When a Ti5Al2C3(0001)/AlGaN2(010) [wurtzite (10-10)] stack is calculated with r²SCAN+rVV10 with HSE06 band edges (remark: this method failed a lab check: a barrier's change between two metals on one substrate), the n-type Schottky barrier height is 1.60 eV and the p-type Schottky barrier height is 2.79 eV.
When Ti(0001) grown on LiBr(100), coincidence cell 2 is calculated with r²SCAN+rVV10 (remark: this method failed a lab check: work of separation), the work per unit area to separate the interface into two free surfaces is 0.645 J/m².
We ran r²SCAN+rVV10 with HSE06 band edges on a film of MgGeN2(100) on AlInN2(010) [wurtzite (10-10)] and found that its valence band discontinuity ΔE_v (positive if higher in MgGeN2) is -0.482 eV and its conduction band discontinuity ΔE_c (positive if higher in MgGeN2) is 1.17 eV.
We ran r²SCAN+rVV10 on the NbS2–1L GeSe interface and found that its rigid work of separation is 0.441 J/m², its interlayer spacing at the contact is 3.04 Å, its work function Φ of the contact is 6.28 eV and its ΔE_vac on adding the sheet is -1.05 eV.
We ran r²SCAN+rVV10 on P63/mmc InSe(0001) on R3m Sb2TeSe2(0001) and found that its work per unit area to separate the interface into two free surfaces is 0.284 J/m² and its shortest nearest-neighbor distance across the interface is 3.89 Å.
We ran r²SCAN+rVV10 on BaSiO3(001) grown on InP(110) and found that its work per unit area to separate the interface into two free surfaces is 0.461 J/m², its shortest nearest-neighbor distance across the interface is 2.18 Å and its interface dipole is -1.65 eV.
When NbSe2(0001) grown on Sb(0001) is calculated with r²SCAN+rVV10, the work per unit area to separate the interface into two free surfaces is 0.443 J/m², the shortest nearest-neighbor distance across the interface is 3.12 Å and the ΔΦ (NbSe2 relative to Sb) is 1.62 eV.
When Fm-3m BaF2(111) on Fm-3m RbF(100) is calculated with r²SCAN+rVV10 with HSE06 band edges, the valence band discontinuity ΔE_v (positive if higher in BaF2) is -0.398 eV and the conduction band discontinuity ΔE_c (positive if higher in BaF2) is 0.695 eV.